Calculated properties

r2SCAN meta-GGA gives Nb₄BN₂(130) surface (space group Cmcm) an E_vac − EF of 3.68 eV.

r²SCAN+U gives Sr₂Ni₂O₅ (space group Pbam) a bulk modulus B of 115 GPa.

r2SCAN meta-GGA predicts that MgRu (space group P2₁) has an average volume per atom of 15.8 Å3/atom.

HSE06 hybrid DFT gives La3Th9Sb13Te3 (space group R3) a computed direct band gap of 0.44 eV.

r²SCAN+U predicts that Al₂Mo₄O₉ (space group P3̄c1) has a total magnetic moment per atom of 0.00 μ_B/atom.

HSE06 hybrid DFT gives Y₂NiSiO₆ (space group P2₁) a computed direct band gap of 4.36 eV and a theoretical density of 4.90 g cm⁻³.

r2SCAN meta-GGA predicts that Ca₃LaAlAs₄ (space group Cc) has a total magnetic moment per atom of 0.00 μ_B/atom.

diffusion Monte Carlo on cohesion (with LDA's fixed nodes, against r²SCAN) predicts that Mg₄ScPS₄ (space group I4/m) has a ΔE_coh (DMC − DFT) of -0.10 eV/atom.